DFT results

Compound  Space group  Method  Near-Fermi-level density of states (DOS, window half-width ≈ 0.4 eV) [states/eV per atom]
Ti5Ga11  P4mm, #99  LAK  0.348
TiV5  C2/m, #12  optB88-vdW  1.680